First-principles data

DFT (r2SCAN) predicts that orthorhombic Mg6Zn6In [Immm] has an Im ε_inter at ħω = 3 eV of 4.9 and an Im ε_inter at ħω = 5 eV of 1.1. DFT (r2SCAN) predicts that tetragonal La2Pt4Ga3Ge [P-4m2] has an Im ε_inter at ħω = 0.5 eV of 72, an Im ε_inter at ħω = 0.75 eV of 60, an Im ε_inter at ħω = 1 eV of 41, an Im ε_inter at ħω = 1.25 eV of 31, an Im ε_inter at ħω = 1.5 eV of 20 and an Im ε_inter at ħω = 2 eV of 12. DFT (r2SCAN) gives hexagonal BaAlSi [P63/mmc] an Im ε_inter at ħω = 3 eV of 13 and an Im ε_inter at ħω = 5 eV of 8.3. DFT (r2SCAN) gives rhombohedral Y2Hf3Zn2 [R3m] an Im ε_inter at ħω = 0.5 eV of 63, an Im ε_inter at ħω = 0.75 eV of 49, an Im ε_inter at ħω = 1 eV of 37, an Im ε_inter at ħω = 1.25 eV of 29, an Im ε_inter at ħω = 1.5 eV of 24 and an Im ε_inter at ħω = 2 eV of 22. DFT (r2SCAN) gives CaLa5Ga6 [Cmmm] an Im ε_inter at ħω = 3 eV of 9.5 and an Im ε_inter at ħω = 5 eV of 5.3. DFT (r2SCAN) predicts that VCrC [P3m1] has an Im ε_inter at ħω = 3 eV of 20 and an Im ε_inter at ħω = 5 eV of 8.6. r2SCAN+rVV10 gives tetragonal ordered Ba0.5Ca0.5RhGe [P4mm] an Im ε_inter at ħω = 3 eV of 11 and an Im ε_inter at ħω = 5 eV of 5.1. DFT (r2SCAN) predicts that monoclinic ZrTaNb4 [C2/m] has an Im ε_inter at ħω = 3 eV of 17 and an Im ε_inter at ħω = 5 eV of 18. DFT (r2SCAN) gives tetragonal MnNiAl2 [P4/mmm] an Im ε_inter at ħω = 0.5 eV of 48, an Im ε_inter at ħω = 0.75 eV of 29, an Im ε_inter at ħω = 1 eV of 23, an Im ε_inter at ħω = 1.25 eV of 20, an Im ε_inter at ħω = 1.5 eV of 15 and an Im ε_inter at ħω = 2 eV of 11. DFT (r2SCAN) predicts that Y2MgCu2 [P4/mbm] has an Im ε_inter at ħω = 0.5 eV of 81, an Im ε_inter at ħω = 0.75 eV of 50, an Im ε_inter at ħω = 1 eV of 35, an Im ε_inter at ħω = 1.25 eV of 25, an Im ε_inter at ħω = 1.5 eV of 15 and an Im ε_inter at ħω = 2 eV of 12. DFT (r2SCAN) predicts that hexagonal TiNi4Pt [P6/mmm] has an Im ε_inter at ħω = 0.5 eV of 58, an Im ε_inter at ħω = 0.75 eV of 71, an Im ε_inter at ħω = 1 eV of 55, an Im ε_inter at ħω = 1.25 eV of 53, an Im ε_inter at ħω = 1.5 eV of 37 and an Im ε_inter at ħω = 2 eV of 40. DFT (r2SCAN) predicts that cubic NpSn3 [Pm-3m] has an Im ε_inter at ħω = 3 eV of 14 and an Im ε_inter at ħω = 5 eV of 8.7.